Formula	Case	Method	Remark	Result
bare Cu(100) slab	bis(ethylcyclopentadienyl)ruthenium adsorbed on a full inhibitor layer of (dimethylamino)trimethylsilane (bound by SiMe3(NMe2) → SiC5H14N* + ½ H2; 2.0 per nm²), lateral cell area: 1.01 nm²	transition-state theory on optB88-vdW//r2SCAN+rVV10	not checked against measurements; crowded by its periodic images; with estimated vibrations	Arrhenius activation energy of molecular desorption (250 °C) 0.94 eV; log10 of the rate constant of molecular desorption in s⁻¹ (150 °C) 7.1; log10 of the rate constant of molecular desorption in s⁻¹ (250 °C) 9.2; log10 of the rate constant of molecular desorption in s⁻¹ (350 °C) 10.7
bare TiN(100) surface	tris(cyclopentadienyl)lanthanum adsorbed on a full inhibitor layer of butanethiol (bound by BuSH → C4H9S* + ½ H2; 5.6 per nm²), lateral cell area: 1.78 nm²	transition-state theory on rev-vdW-DF2//r2SCAN+rVV10	not checked against measurements; the reference layer relaxed to a lower form; with estimated vibrations	Arrhenius activation energy of molecular desorption (250 °C) 0.51 eV; log10 of the rate constant of molecular desorption in s⁻¹ (150 °C) 11.5; log10 of the rate constant of molecular desorption in s⁻¹ (250 °C) 12.7